DFT results

| formula | case | functional | remark | result |
|---|---|---|---|---|
| aqueous YCl$_2$(H$_2$O)-OY(OH)$_2$(H$_2$O) + F⁻ reaction (Y–O cleavage, Y$_2$O$_3$ cluster model) | 3 further explicit waters, etchant at 1 mol/L, a path on which the metal first binds the new group | ωB97M-V/SMD//B3LYP-D4 | this method missed its lab check; includes the metal's uptake of water; the metal may hold too few waters; forms with a further bridge, which can be much lower, were left out | complexation free energy at 25 °C (reactant complex minus separated reactants) -89.6 kJ mol⁻¹; G(TS1) − G(separated reactants) for Y–F formation at 25 °C -61.8 kJ mol⁻¹; relative Gibbs energy ΔG of the intermediate (bond uncleaved, incoming non-water group bound to the metal, 25 °C, separated reactants as zero) -102.3 kJ mol⁻¹; relative free energy of TS2 at 25 °C (Y-O cleavage, separated reactants taken as zero) -49.0 kJ mol⁻¹; ΔG of the product complex vs. separated reactants (25 °C) -56.0 kJ mol⁻¹ |
| Ge–N bond cleavage in Ge(OH)$_3$-NH$_2$ (a cluster model of an oxidized germanium nitride surface) by HF in aqueous solution | 3 further explicit waters, etchant at 1 mol/L, associative path | PBE0-D3(BJ)/SMD//B3LYP-D4 | this method missed its lab check | complexation free energy at 25 °C (reactant complex minus separated reactants) -5.9 kJ mol⁻¹; G(TS1) − G(separated reactants) for Ge–F formation at 25 °C 10.3 kJ mol⁻¹; Gibbs free energy of the intermediate (adduct) relative to the separated reactants at 25 °C -39.4 kJ mol⁻¹; ΔG of the product complex vs. separated reactants (25 °C) -41.2 kJ mol⁻¹ |
| aqueous-phase attack of the OH⁻ ion that cleaves the Si–N bond of Si(NH$_2$)$_2$F-NHSiH$_3$ (a cluster representing silicon nitride) | 3 further explicit waters, etchant at 1 mol/L, associative path | LC-ωPBE-D3(BJ)/SMD//B3LYP-D4 | this method missed its lab check | complexation free energy at 25 °C (reactant complex minus separated reactants) 33.8 kJ mol⁻¹; G(TS1) − G(separated reactants) for Si–O formation at 25 °C 57.3 kJ mol⁻¹; free energy of intermediate 1 (adduct) at 25 °C with respect to the separated reactants 0.5 kJ mol⁻¹; ΔG(separated reactants → TS2) at 25 °C (H transfer) 32.2 kJ mol⁻¹; relative Gibbs energy of the adduct INT2 (25 °C, separated reactants as zero) 28.8 kJ mol⁻¹; ΔG(TS3, Si–N cleavage + H transfer) vs. separated reactants at 25 °C 31.6 kJ mol⁻¹ |
| HF$_2$⁻-induced Ge–O bond breaking in the oxidized-SiGe model compound GeF$_3$-OSiH$_3$ in water | 3 further explicit waters, etchant at 1 mol/L, associative path | LC-ωPBE-D3(BJ)/SMD//B3LYP-D4 | this method missed its lab check | complexation free energy at 25 °C (reactant complex minus separated reactants) 35.6 kJ mol⁻¹; free energy of intermediate 1 (adduct) at 25 °C with respect to the separated reactants -44.7 kJ mol⁻¹; G(TS2) − G(separated reactants) for the Ge–F bond-forming and H-transfer step at 25 °C -32.8 kJ mol⁻¹; relative Gibbs energy of the adduct INT2 (25 °C, separated reactants as zero) -73.5 kJ mol⁻¹; free energy of adduct intermediate IM3 with respect to the isolated reactants at 25 °C -78.6 kJ mol⁻¹; free energy of the Ge–O bond-breaking transition state TS4 relative to the isolated reactants at 25 °C -29.8 kJ mol⁻¹ |
| water-induced Si–O bond rupture facilitated by aqueous H$_2$SO$_4$ in the organosilicate low-k model compound Si(OSiH$_3$)$_2$(CH$_3$)-OSiH$_3$ | 3 further explicit waters, etchant at 1 mol/L, its parts already together, associative path | r2SCAN-D4/SMD//B3LYP-D4 | this method missed its lab check | complexation free energy at 25 °C (reactant complex minus separated reactants) 27.3 kJ mol⁻¹; Gibbs free energy of the intermediate (adduct) relative to the separated reactants at 25 °C 87.8 kJ mol⁻¹; ΔG(separated reactants → TS2) for Si–O bond cleavage with transfer of hydrogen at 25 °C 88.8 kJ mol⁻¹; ΔG of the product complex vs. separated reactants (25 °C) 36.8 kJ mol⁻¹ |
| the aqueous cleavage of the Si-C bond of Si(OH)3-C(SiH3)3 (a cluster model of SiC or SiCO) by water | 3 further explicit waters, in pure water, direct path with no adduct | PBE0-D3(BJ)/SMD//B3LYP-D4 | this method missed its lab check | complexation free energy at 25 °C (reactant complex minus separated reactants) 3.9 kJ mol⁻¹; Gibbs energy of the transition state relative to the separated reactants (Si-O forms, Si-C breaks and 4 H transfers, 25 °C) 117.8 kJ/mol; ΔG of the product complex vs. separated reactants (25 °C) -54.0 kJ mol⁻¹ |
| aqueous-phase reaction of F⁻/NH$_4$⁺ with the low-k OSG model cluster Si(OSiH$_3$)$_3$–CH$_3$ that breaks the Si–C bond | 3 further explicit waters, etchant at 1 mol/L, its parts already together, direct path with no adduct | ωB97M-V/C-PCM//B3LYP-D4 | this method missed its lab check | complexation free energy at 25 °C (reactant complex minus separated reactants) 42.9 kJ mol⁻¹; Gibbs energy of the transition state relative to the separated reactants (Si-F forms, Si-C breaks and H transfer, 25 °C) 193.1 kJ/mol; ΔG of the product complex vs. separated reactants (25 °C) -64.4 kJ mol⁻¹ |
| oxidative attack of H$_2$O$_2$ on the Ga–Sb bond of the Ga(OH)$_2$(H$_2$O)–SbH$_2$ cluster model of GaSb in water | 3 further explicit waters, etchant at 1 mol/L, multistep oxidation | r2SCAN-D4/SMD//B3LYP-D4 | this method missed its lab check; includes the metal's uptake of water; the metal may hold too few waters | complexation free energy at 25 °C (reactant complex minus separated reactants) -12.9 kJ mol⁻¹; ΔG‡(TS1) vs. separated reactants (Ga–O formation + H transfer, 25 °C) 45.8 kJ mol⁻¹; relative Gibbs energy ΔG of the intermediate (bond uncleaved, incoming non-water group bound to the metal, 25 °C, separated reactants as zero) -12.4 kJ mol⁻¹; Gibbs energy of the second transition state relative to the separated reactants (Ga-O forms, Sb-O forms, Ga-Sb breaks and O-O breaks, 25 °C) 47.1 kJ/mol; ΔG of the product complex vs. separated reactants (25 °C) -349.4 kJ mol⁻¹ |
| Si–H bond-breaking reaction of Si(GeH$_3$)F$_2$–H, a cluster model for SiGe, with OH⁻(aq) | 3 further explicit waters, etchant at 1 mol/L, associative path | ωB97M-V/C-PCM//B3LYP-D4 | this method missed its lab check | complexation free energy at 25 °C (reactant complex minus separated reactants) 41.6 kJ mol⁻¹; free energy of intermediate 1 (adduct) at 25 °C with respect to the separated reactants -64.4 kJ mol⁻¹; relative free energy of TS2 at 25 °C (Si-H cleavage, separated reactants taken as zero) 7.4 kJ mol⁻¹; G$_{rel}$ of intermediate 2 after bond scission and attachment of a new group to the center (25 °C, reference: separated reactants) 4.2 kJ mol⁻¹; ΔG of the product complex vs. separated reactants (25 °C) -158.0 kJ mol⁻¹ |
| the aqueous cleavage of the Si-O bond of SiF3-OSiH3 (a cluster model of SiO2) by HO2⁻ (keeping its O-O bond) | 3 further explicit waters, etchant at 1 mol/L, associative path | PBE0-D3(BJ)/SMD//B3LYP-D4 | this method missed its lab check | complexation free energy at 25 °C (reactant complex minus separated reactants) 24.4 kJ mol⁻¹; free energy of intermediate 1 (adduct) at 25 °C with respect to the separated reactants -52.0 kJ mol⁻¹; Gibbs free energy of TS2 (Si–O bond formation) relative to the separated reactants at 25 °C -28.1 kJ mol⁻¹; relative Gibbs energy of the adduct INT2 (25 °C, separated reactants as zero) -36.0 kJ mol⁻¹; Gibbs energy ΔG of transition state 3 (involving 3 hydrogen transfers) at 25 °C referenced to the reactants at infinite separation -14.3 kJ mol⁻¹; free energy of adduct intermediate IM3 with respect to the isolated reactants at 25 °C -37.4 kJ mol⁻¹ |
| Si–C bond cleavage in the SiC or SiCO cluster model Si(OH)$_2$F-CH$_2$SiH$_3$ by HF in aqueous solution | 3 further explicit waters, etchant at 1 mol/L, direct path with no adduct | ωB97M-V/SMD//B3LYP-D4 | this method missed its lab check | complexation free energy at 25 °C (reactant complex minus separated reactants) 19.7 kJ mol⁻¹; Gibbs energy of the transition state relative to the separated reactants (Si-F forms, Si-C breaks and 3 H transfers, 25 °C) 152.7 kJ/mol; ΔG of the product complex vs. separated reactants (25 °C) -72.3 kJ mol⁻¹ |
| Si–N bond cleavage by HF together with H$_3$O⁺ in the silicon nitride cluster model Si(NH$_2$)$_2$F-NH$_2$ in aqueous solution | 3 further explicit waters, etchant at 1 mol/L, its parts already together, associative path | LC-ωPBE-D3(BJ)/SMD//B3LYP-D4 | this method missed its lab check | complexation free energy at 25 °C (reactant complex minus separated reactants) -18.1 kJ mol⁻¹; G(TS1) − ΣG(isolated reactants) at 25 °C (Si–F bond formation and 3 H transfers) -8.2 kJ mol⁻¹; free energy of intermediate 1 (adduct) at 25 °C with respect to the separated reactants -109.4 kJ mol⁻¹; relative Gibbs energy of the adduct INT2 (25 °C, separated reactants as zero) -108.1 kJ mol⁻¹; Gibbs free energy of TS2 (Si–O bond formation) relative to the separated reactants at 25 °C -78.7 kJ mol⁻¹; free energy of adduct intermediate IM3 with respect to the isolated reactants at 25 °C -114.0 kJ mol⁻¹ |
| hydrolytic Si–N scission mediated by aqueous H$_3$PO$_4$ in a Si(NH$_2$)(OH)$_2$-NH$_2$ cluster representing silicon nitride | 3 further explicit waters, etchant at 1 mol/L, associative path | PBE0-D3(BJ)/SMD//B3LYP-D4 | this method missed its lab check | complexation free energy at 25 °C (reactant complex minus separated reactants) -22.5 kJ mol⁻¹; G(TS1) − G(separated reactants) for Si–O formation at 25 °C 0.5 kJ mol⁻¹; free energy of intermediate 1 (adduct) at 25 °C with respect to the separated reactants -13.5 kJ mol⁻¹; ΔG(separated reactants → TS2) at 25 °C (H transfer) -14.4 kJ mol⁻¹; relative Gibbs energy of the adduct INT2 (25 °C, separated reactants as zero) -20.2 kJ mol⁻¹; Gibbs energy ΔG of transition state 3 (involving 2 hydrogen transfers) at 25 °C referenced to the reactants at infinite separation -15.5 kJ mol⁻¹ |
| the aqueous cleavage of the Si-Ge bond of SiH2(GeH3)-GeH3 (a cluster model of SiGe) by NH2O⁻ | 3 further explicit waters, etchant at 1 mol/L, associative path | PBE0-D3(BJ)/SMD//B3LYP-D4 | this method missed its lab check | complexation free energy at 25 °C (reactant complex minus separated reactants) 26.9 kJ mol⁻¹; free energy of intermediate 1 (adduct) at 25 °C with respect to the separated reactants 8.0 kJ mol⁻¹; relative free energy of TS2 at 25 °C (Si-Ge cleavage, separated reactants taken as zero) 62.1 kJ mol⁻¹; G$_{rel}$ of intermediate 2 after bond scission and attachment of a new group to the center (25 °C, reference: separated reactants) 24.6 kJ mol⁻¹; free energy of the third transition state (Si–O bond forming, hydrogen transfer) with respect to the isolated reactants at 25 °C 45.3 kJ mol⁻¹; ΔG of the product complex vs. separated reactants (25 °C) -33.0 kJ mol⁻¹ |
| the aqueous cleavage of the Si-O bond of Si(CH3)(OH)2-OH (a cluster model of a low-k organosilicate) by HF | 3 further explicit waters, etchant at 1 mol/L, associative path | ωB97M-V/C-PCM//B3LYP-D4 | this method missed its lab check | complexation free energy at 25 °C (reactant complex minus separated reactants) 17.8 kJ mol⁻¹; ΔG‡(TS1) vs. separated reactants (Si–F formation + H transfer, 25 °C) 76.1 kJ mol⁻¹; free energy of intermediate 1 (adduct) at 25 °C with respect to the separated reactants 69.8 kJ mol⁻¹; relative Gibbs energy of the adduct INT2 (25 °C, separated reactants as zero) 30.1 kJ mol⁻¹; free energy of adduct intermediate IM3 with respect to the isolated reactants at 25 °C 28.2 kJ mol⁻¹; ΔG of the product complex vs. separated reactants (25 °C) -8.6 kJ mol⁻¹ |
| the aqueous cleavage of the Ti-O bond of Ti(OH)3-OTi(OH)3 (a cluster model of TiO2) by NH3 | 3 further explicit waters, etchant at 1 mol/L, a path on which the metal first binds the new group | ωB97M-V/SMD//B3LYP-D4 | this method missed its lab check; includes the metal's uptake of water; the metal may hold too few waters; forms with a further bridge, which can be much lower, were left out | complexation free energy at 25 °C (reactant complex minus separated reactants) -9.0 kJ mol⁻¹; G(TS1) − G(separated reactants) for Ti–N formation at 25 °C 31.6 kJ mol⁻¹; G(first intermediate) − G(separated reactants) at 25 °C (intermediate with the bond intact and a new non-water group on the metal) 0.8 kJ mol⁻¹; ΔG(separated reactants → TS2) at 25 °C (H transfer) 40.8 kJ mol⁻¹; free energy of intermediate 2, with the bond unbroken and a new non-aqua ligand on the metal centre, relative to the isolated reactants at 25 °C 24.2 kJ mol⁻¹; Gibbs free energy of TS3 (Ti-O bond cleavage) relative to the separated reactants at 25 °C 44.7 kJ mol⁻¹ |